{"formula": "TiO2(001) (anatase, hydroxylated, terminal OH at 4.7 nm⁻²)", "case": "surface Ti atom (bonded to 4 O, and to O of the adsorbate; 1.4 Å below the adsorbate-free surface's top heavy atom) beside adsorbed atomic O, 0.78 nm⁻² coverage", "xc": "r²SCAN ΔSCF on r²SCAN+rVV10 geometries", "remark": "the real surface's full reconstruction is left out; its calibration, in a metal, may not carry over; a bond of the surface opens; less sure for a transition metal in a compound", "Ti 2p3/2 BE (vs. E_vac of the adsorbate-free surface, one-point calibration to experiment) [eV]": 463.11}
{"formula": "bare C54-TiSi2(001)", "case": "surface Ti atom (bonded to 7 Si, and to N of the adsorbate; 0.1 Å above the adsorbate-free surface's top heavy atom; one of 2 alike) beside intact adsorbed Zr(NMe2)4, coverage 0.64 per nm²", "xc": "RPBE ΔSCF on r²SCAN+rVV10 geometries", "remark": "its lab check passed, but had no case like this; the thin slab distorts; the surface is metastable, as it has a lower form; its calibration, in a metal, may not carry over; a bond of the surface opens", "Ti 2p3/2 BE (vs. EF, one-point calibration to experiment) [eV]": 454.06}
{"formula": "bare TiN(100)", "case": "surface Ti atom (bonded to 5 N and H; 0.1 Å below the adsorbate-free surface's top heavy atom; one of 2 alike) beside intact adsorbed SiH2, coverage 0.86 per nm²", "xc": "RPBE ΔSCF on r²SCAN+rVV10 geometries", "remark": "its lab check passed, but had no case like this; its calibration, in a metal, may not carry over", "Ti 2p3/2 BE (vs. EF, one-point calibration to experiment) [eV]": 454.79}